First-principles data

B2 CoFe in Pm-3m by DFT-PBE => lattice constant a 2.845 Å, density 8.278 g/cm³, mean distance to the nearest neighbour 2.464 Å, shortest distance between two atoms 2.464 Å [expt.: a = 2.85 Å (B2, 298 K), density = 8.2 g/cm³ (wairauite)]
Ga2PdLi in Fm-3m, No. 225 by DFT (LDA) => density of states within about 0.4 eV of the Fermi level 0.230 states/eV per atom
Sn3HfO8 in P2/m, No. 10, indium incorporated on the tin sublattice (In_{Sn}) (site 2 of 2), 1 in 6 by MACE-MPA-0 (machine-learned potential) => substitution energy 1.67 eV
PbSnSeTe in P4/nmm, No. 129 by DFT-PBE (remark: doubtful: it includes the strain energy of another functional's geometry) => formation energy -0.41 eV/atom
SnGeBi4Se8 in Cm, No. 8 by r2SCAN+D3(BJ) (remark: doubtful: it includes the strain energy of another functional's geometry) => formation energy -0.38 eV/atom
Pt3Zr2S2Se8 in P-3m1, No. 164, chlorine incorporated on the sulfur sublattice (Cl_{S}), 1 in 6 by PBE+D3(BJ) => lattice constant a 3.714 Å, lattice constant c 27.11 Å, mean distance from the doped site to its 3 nearest neighbours 2.720 Å, change in volume per atom 0.539 %
SiO2, (0001) film, about 7 Å thick, with Se for the outermost O by PBEsol+D3(BJ) => electron affinity 4.17 eV
CuAgLi4Sb2 in R3m, No. 160 by DFT-PBE => lattice constant a 4.596 Å, lattice constant c 22.52 Å, density 5.353 g/cm³, mean distance to the nearest neighbour 2.769 Å, shortest distance between two atoms 2.724 Å